crystal  symmetry  method  calculated smallest direct gap [eV]
lanthanum gold sulfide LaAuS2  Pnnm  DFT-r2SCAN  1.951